{"compound": "β-Si3N4(0001) with 6.0 OH and 6.0 NH per nm²", "system": "reaction O-H* + HfCl4 → O-HfCl3* + HCl at a full inhibitor layer of bis(dimethylamino)dimethylsilane (bound by SiMe2(NMe2)2 + H* → SiC4H12N* + C2H7N; 2.0 per nm²), less one molecule per cell,, 1.50 nm² cell, gas at 10 Pa", "method": "transition-state theory on HSE06-D3(BJ)//r2SCAN+rVV10", "remark": "not checked against measurements; from a constrained structure, not a true saddle; the slab has a lower form; with estimated vibrations", "Arrhenius activation energy of the surface reaction starting from the adsorbed state at 250 °C [eV]": 1.57, "log10 of the forward rate constant from the adsorbed state (s⁻¹) at 250 °C": -2.0, "log10 of the probability of reaction per gas-surface collision at 250 °C": -2.3}